Calculated properties

compound & symmetry & case & method & remark & principal ⁹¹Zr hyperfine value (smallest in size) [MHz] & principal ⁹¹Zr hyperfine value (middle in size) [MHz] & principal ⁹¹Zr hyperfine value (largest in size) [MHz] \\
\hline
monoclinic ZrO2 & P21/c & Ga on Zr's site next to N on O's site, charge -1, spin 1/2, on the O site with 3 Zr at a mean 2.09 Å, about C1 symmetry, nucleus: Zr with 6 O at 2.05 to 2.30 Å and 1 N at 2.21 Å, 2.21 Å from the atom with the most spin & hybrid DFT (HSE06) & this charge is never the stable one; the isotropic part is numerically unsure by about 3 MHz; the isotropic part lacks core polarization & 12.5 & 13.4 & 14.7 \\